First-principles data

compound & symmetry & system & method & remark & result \\
\hline
hydroxylated β-Ga$_2$O$_3$(010) with 5.8 terminal and 5.8 bridging OH/nm² & - & reaction (O)2GaEt* + H2O → (O)2Ga(OH)* + C2H6 (co-reactant's ligand exchange; following O-H* + GaEt3 → O-GaEt2* + C2H6 and then O-H* + O-GaEt2* → (O)2GaEt* + C2H6; the grafted Ga is bonded to two O and two OH of the surface), A = 1.37 nm² per surface cell & HSE06-D3(BJ)//r²SCAN+rVV10 & not checked against measurements & adsorption energy before reaction (negative if bound) -1.05 eV; reaction energy (from the separated reactants to the separated products) -0.38 eV; reaction energy (from the separated reactants to the separated products, at the best site found) -0.77 eV; reaction energy (from the separated reactants to the adsorbed products, before desorption) -0.74 eV; desorption energy of the gaseous product 0.36 eV \\
amorphous SiO2 with 4.1 Si-CH3 per nm² & - & surface Si atom (bonded to 2 O and C, and to F of the adsorbate; 1.9 Å below the adsorbate-free surface's top heavy atom) beside reacted F2 (split into F (on Si) and CH3F (with CH3 from the slab, with no bond to the surface)), coverage 0.69 per nm² & r²SCAN+rVV10 & one small patch, and a learned potential made the glass; other products may be lower & shortest bond length Si-O 1.62 Å; longest bond length Si-O 1.63 Å; bond length Si-C 1.82 Å; bond length Si-F (to the adsorbate) 1.59 Å \\
YNiAl & P-62m & r2SCAN structure & HSE06 + Boltzmann transport with a constant mean free path & the same calculation in r2SCAN missed its lab check; a component's sign depends on the scattering that is assumed; so anisotropic that a polycrystal's value can lie far from the mean & ordinary weak-field Hall coefficient at 295 K (negative if electron-like) (field along a) 0.615 ×10⁻¹⁰ m³/C; ordinary weak-field Hall coefficient at 295 K (negative if electron-like) (field along c) 1.15 ×10⁻¹⁰ m³/C; ordinary weak-field Hall coefficient at 295 K (negative if electron-like) (averaged over directions) 0.792 ×10⁻¹⁰ m³/C \\
SiC & P6$_3$mc & 4H, compression ∥ [0001], uniaxial stress condition & r²SCAN & past the first instability in r2SCAN & shortest Si-C distance (among the unstrained crystal's neighbours, at the highest stress) 1.76 Å; longest Si-C distance (among the unstrained crystal's neighbours, at the highest stress) 1.91 Å \\
HCOOH(a) → COOH(a) + H(a) on the Ir(111) facet & - & - & harmonic transition-state theory on RPBE//rev-vdW-DF2 & - & log10 of the forward rate constant in s⁻¹ (200 °C) 4.1; log10 of the forward rate constant in s⁻¹ (300 °C) 5.5; log10 of the forward rate constant in s⁻¹ (400 °C) 6.5; log10 of the backward rate constant in s⁻¹ (300 °C, per site at unit coverages) 0.5; log10 of the reaction probability per collision from the gas (300 °C) -11.0 \\
TiN(111), with a full layer of NH in the places of the next N versus amorphous SiO2 with 4.1 OH per nm² & - & initial uptake of HfCl4 with no inhibitor, precursor at 10 Pa & transition-state theory on rev-vdW-DF2//r²SCAN+rVV10 (no better than guessing on published processes) & this method missed its lab check on sticking probabilities; first steps on ideal surfaces, not a film's selectivity; one patch of a glass that a learned potential made; the slab has a lower form; this approach missed its lab check on selectivity & log10 of the uptake rate on NH-covered TiN over that on SiO2 (150 °C) 0.1; log10 of the uptake rate on NH-covered TiN over that on SiO2 (250 °C) 0.4; log10 of the uptake rate on NH-covered TiN over that on SiO2 (350 °C) 1 \\
RhSi growth by thermal atomic layer deposition with alternating Rh(acac)3 (first) and Si$_2$H$_6$ (second) exposures on silicon-terminated, (011)-oriented RhSi in the MnP structure (b < a < c) & - & doses: 10 Pa for 2 s then 100 Pa for 10 s, with 5 s purges, acac: acetylacetonate & a mean-field microkinetic model on RPBE//rev-vdW-DF2 (worse than guessing on published processes) & this model missed its lab check; growth from the precursor alone may be false; the model has no sink for the precursor's carbon, so any that stays limits growth; no growth of RhSi; that may be false, as this functional puts deposition too far uphill & net Rh growth per cycle (200 °C) 0.00 atoms/nm²; net Si growth per cycle (200 °C) 0.00 atoms/nm²; net Rh growth per cycle (300 °C) 0.00 atoms/nm²; net Si growth per cycle (300 °C) 0.00 atoms/nm²; net Rh growth per cycle (400 °C) 0.00 atoms/nm²; net Si growth per cycle (400 °C) 0.00 atoms/nm² \\
V8C7 & P4332 & - & r²SCAN+rVV10//rev-vdW-DF2 & not checked against measurements & harmonic enthalpy of formation at 298 K -0.687 eV/atom \\
a Ga dangling bond (backed by three N) near the interface of SiO2 on GaN(1-100) & - & 0.6 Å into the GaN from interface 1 & HSE & one site in one model; this method failed its lab check on Si and SiC & vertical level above valence band of GaN (charge +1 to 0) 3.76 eV; relaxation energy after the vertical transition (charge +1 to 0) 0.91 eV; vertical level above valence band of GaN (charge 0 to +1) 1.72 eV; relaxation energy after the vertical transition (charge 0 to +1) 1.13 eV; mass-weighted displacement ΔQ between the charge states (+1/0) 3.7 amu^½ Å \\
rhombohedral MoS$_2$ & - & Ti interstitial defect & DD-RSH-CAM & a lower state may be missing; a less sure level; may be too deep; less sure for a partly filled d or f shell; a charge may not be stable; this method missed its lab check & transition level above valence band (+2/+1) 0.98 eV; transition level below conduction band (+2/+1) 0.41 eV; transition level above valence band (+1/0) 1.15 eV; transition level below conduction band (+1/0) 0.23 eV \\
aqueous [Al(HCO$_3$)(OH)(H$_2$O)$_4$]⁺ ion & - & octahedral, singlet, ligand bound by 1 O, protonated at O; ligand, in any protonation state: carbonate & ωB97M-V/SMD//B3LYP-D4 with 12 explicit outer waters & - & total intrinsic atomic orbital charge on the outer waters 0.42 e \\
amorphous mixed oxide of indium, gallium and zinc in the atomic proportions 4:2:3 & - & O atom (bonded to 1 In, 1 Ga and 1 Zn; 2.89 Å from the defect) at interstitial H (charge -1; as H on metal; nearest metals In at 1.9 Å, In at 1.9 Å, Zn at 3.5 Å, Zn at 3.5 Å and In at 3.6 Å) & r²SCAN & not checked against measurements; a learned potential made the glass; usually not the lowest form at this charge; includes a lasting rearrangement of the glass; without the cell's charged background, about 0.2 eV higher per unit of positive charge; with the core hole its sign may differ & initial-state O 1s binding-energy shift (relative to its element's mean in the defect-free film) 0.06 eV; initial-state O 1s binding-energy shift (relative to the same atom without the defect) -0.02 eV \\
bare (001) face of TiSi$_2$ in the C54 structure (Strukturbericht notation) & - & reaction MoO2Cl2 → MoO2Cl* + Cl* at a full inhibitor layer of acetic acid (bound by AcOH → C2H3O2* + H*; 3.2 per nm²), less one molecule per cell,, surface cell area 1.57 nm², p = 10 Pa & transition-state theory on r²SCAN+rVV10 & not checked against measurements; the slab has a lower form; with estimated vibrations & log10 of the prefactor of the reaction from the adsorbed state in s⁻¹ (400 °C) 13.2; log10 of the rate constant of the reaction from the adsorbed state in s⁻¹ (400 °C) 12.7 \\
Li$_2$Tl & Cmcm & r²SCAN meta-GGA geometry, axes labelled b, c, a from longest to shortest & HSE06 + Boltzmann transport with a constant relaxation time & the same calculation in r2SCAN missed its lab check on Hall coefficients for a constant mean free path & ordinary weak-field Hall coefficient at 295 K (negative if electron-like) (field along a) 1.58 ×10⁻¹⁰ m³/C; ordinary weak-field Hall coefficient at 295 K (negative if electron-like) (field along b) 0.908 ×10⁻¹⁰ m³/C; ordinary weak-field Hall coefficient at 295 K (negative if electron-like) (field along c) 1.13 ×10⁻¹⁰ m³/C; ordinary weak-field Hall coefficient at 295 K (negative if electron-like) (averaged over directions) 1.21 ×10⁻¹⁰ m³/C \\
gas-phase reaction Mo(PhEt)(CO)3 → Mo(CO)3 + PhEt & - & PhEt: ethylbenzene & a collision-limit estimate on ωB97M-V//PBE0-D3(BJ) & not checked against measurements & log10 of an upper bound on the high-pressure rate constant in s⁻¹ (200 °C) -10.2; log10 of an upper bound on the high-pressure rate constant in s⁻¹ (300 °C) -5.0; log10 of an upper bound on the high-pressure rate constant in s⁻¹ (400 °C) -1.3 \\
wurtzite-phase Ga$_{0.67}$Sc$_{0.33}$N (0001) layer between two grounded N-terminated TiN (111) contacts & - & 8-cation-layer film, minority cations ordered in zigzag chains, NaCl-type TiN electrodes strained to the film's lattice, monodomain, sharp interfaces & r²SCAN+rVV10 & not checked against measurements & out-of-plane electric field in the film (negative if it opposes the polarization) -3.4 MV/cm \\
amorphous InGaZnO$_4$ (a-InGaZnO$_4$) & - & Ga atom (neighbours O at 1.80, 1.85 and 1.90 Å; H at 1.60 Å; nearest metal In at 2.95 Å; 1.6 Å from the defect) at an O vacancy holding one H (charge -1; as H on metal; the missing O was bonded to 2 In and 1 Ga; nearest metals Ga at 2.1 Å, Ga at 2.3 Å, In at 2.6 Å, In at 2.8 Å and In at 3.5 Å) & r²SCAN ΔSCF & not checked against measurements; a learned potential made the glass; it may ionize in a larger cell; metals trap two of the electrons, and in HSE06 such forms are almost never as stable as charge +1; without the cell's charged background, about 0.2 eV higher per unit of positive charge & core-level Ga 2p binding-energy shift (relative to its element's mean in the defect-free film) -0.19 eV \\
monoclinic HfO$_2$ & - & H interstitial defect complexed with a H interstitial defect, M$_{tot}$ = 1 μ_B at q = -1, M$_{tot}$ = 0 μ_B at q = -2, metastable state at q = -2 & HISS & one charge is never the lowest (negative U); the pair isn't bound at some charges; one vibration describes it poorly; such values missed their lab check & Huang Rhys factor (charge -1, from the geometry of charge -2) 27; effective phonon energy (charge -1, along the -1/-2 configuration coordinate) 109 meV; Huang Rhys factor (charge -2, from the geometry of charge -1) 57; effective phonon energy (charge -2, along the -1/-2 configuration coordinate) 41 meV \\
zincite (ZnO) & - & substitutional Cr on the Zn site, charge +2, spin 1, about C3v symmetry, nucleus: Cr with 4 O at 1.78 to 1.79 Å, part of the defect and with the most spin & DD-PBE0 on HSE06 geometries & transition-metal guests' couplings missed their lab check; the orbital term is left out, and may be large & isotropic ⁵³Cr hyperfine coupling a 23.0 MHz; axial ⁵³Cr hyperfine coupling b (A∥ = a + 2b) -1.51 MHz \\
gaseous CHF2O & - & name: difluoromethoxy radical & PBE0-D3(BJ)//ωB97X-D3(BJ) & this method's mean absolute error is over its lab check's limit & adiabatic electron affinity 3.54 eV \\
one phosphorus atom incorporated on the rhodium sublattice of RhAl at 0.2 Å below the Al/Rh-terminated (110) face & - & structural relaxation displaces phosphorus from the site & BEEF-vdW on rescaled rev-vdW-DF2 geometries & the same calculation in rev-vdW-DF2 missed its lab check on pure metals & substitution energy (P taken from gaseous PH3 minus 3/2 H2, Rh returned to solid Rh) 1.51 eV; segregation energy (from the like site 4.3 Å deep, negative if this site is favored) -1.86 eV \\
wurtzite AlN & - & Fe interstitial defect, charge state +1, 3 unpaired electrons, free-carrier scattering neglected, defect concentration 1 × 10²⁰ cm⁻³ & HSE06 (partly with r²SCAN force constants) + T-matrix and Boltzmann transport & the same calculation in r2SCAN missed its lab check on dopants that give free carriers; the defect's scattering is probably a little low; leaves out scattering by the defect's spin or reorientation & lattice thermal conductivity at 300 K (perpendicular to c) 155 W/(m K); lattice thermal conductivity at 300 K (along c) 143 W/(m K) \\
WSi$_2$ & I4/mmm & W-site Fe at a (110) planar stacking fault (SF), displacement vector 1/4[1$\bar{1}$1] & r²SCAN & not checked against measurements & segregation energy (on the site nearest the fault plane, negative if bound) 0.272 eV; segregation energy (on the lowest site near the fault, negative if bound) -0.139 eV \\
AlMe3 adsorbed on bare α-Al2O3(0001) & - & molecular adsorption, coverage 0.73 nm⁻² & HSE06-D3//r²SCAN+rVV10 & not checked against measurements; at best metastable, as a reacted form is lower in r2SCAN+rVV10 & adsorption energy (against half a free Al2Me6 molecule) -3.52 eV \\
aqueous reaction Si(OH)₃-NHSi(OH)₃ + HF₂⁻ (Si–N scission, SiN_x cluster model) & - & microsolvated by 3 extra waters, 1 mol/L etchant, associative route & PBE0-D3(BJ)/SMD//B3LYP-D4 & this method missed its lab check; the change with temperature is unreliable; ωB97M-V's Si-N barriers are far below those from measured etch rates & log10 of the Eyring rate per bond in s⁻¹ (80 °C, 1 mol/L of etchant) 4.3 \\
regular In–O bond near the amorphous Al$_2$O$_3$/bixbyite In$_2$O$_3$(001) heterojunction & - & 0.3 Å into the amorphous Al2O3 from interface 1, total charge 0, reaction: In-O + H2 → In-H + H-O & HSE & one path at one site in one model; the bonds that change differ from those named; the products have a lower arrangement; not checked against measurements & reverse barrier 0.75 eV; reaction energy (final less initial state) -0.53 eV \\
gas-phase dissociation Ge(allyl)Cl3 → GeCl3 + allyl & - & - & B2GP-PLYP-D3(BJ)//ωB97X-D3(BJ) & not checked against measurements & bond dissociation energy at 0 K 2.74 eV \\
Zr substituting for Al at the Σ3 (112)[1$\bar{1}$0] symmetric tilt grain boundary in NiAl with the CsCl structure & - & one solute per 0.80 nm² of boundary area & GGA-PBEsol & not checked against measurements & Rice-Wang change in the work of separation per solute atom (negative if embrittling) (solute at its most stable site on either fracture surface) -0.57 eV \\
aqueous GeH$_3$-H + HF reaction (Ge-H cleavage) & - & 3 more waters included explicitly, 1 mol dm⁻³ etchant, proceeds directly with no adduct & PBE0-D3(BJ)/SMD//B3LYP-D4 & this method missed its lab check; the change with temperature is unreliable; ωB97M-V's barriers for Ge and SiGe are far above those from measured etch rates & log10 of the Eyring rate per bond in s⁻¹ (80 °C, 1 mol/L of etchant) -8.4 \\
diamond cubic Si & - & Nb interstitial defect, total magnetic moment 3 μB for q = +2 and 2 μB for q = +1 & HSE & from an extrapolated curve; such barriers missed their lab check, and real ones can be far lower & classical capture barrier from the configuration-coordinate curves (electron capture at charge +2) 1.79 eV \\
bare Ru(0001) surface & - & reaction Ru(tmm)(CO)3 → Ru(tmm)(CO)2* + CO* (Ru(tmm)(CO)3 = tricarbonyl(trimethylenemethane)ruthenium) at a full inhibitor layer of C6H6 (bound by C6H6 → C6H6*; 2.5 per nm²), surface cell area 1.57 nm², p = 10 Pa & transition-state theory on r²SCAN+rVV10 & not checked against measurements; from a constrained structure, not a true saddle; includes a rearrangement of the surface; the inhibitors move aside, over an unknown barrier; the top may be a constrained point on the way into the layer; with estimated vibrations & log10 of the prefactor of the reaction from the adsorbed state in s⁻¹ (250 °C) 12.8; log10 of the rate constant of the reaction from the adsorbed state in s⁻¹ (250 °C) -2.2 \\
CCCC(ads) → 2 C2(ads) on Mo(110) & - & - & harmonic transition-state theory on RPBE//rev-vdW-DF2 & - & log10 of the forward rate constant in s⁻¹ (200 °C) 7.1; log10 of the forward rate constant in s⁻¹ (300 °C) 8.1; log10 of the forward rate constant in s⁻¹ (400 °C) 8.9; log10 of the backward rate constant in s⁻¹ (300 °C, per site at unit coverages) -0.4 \\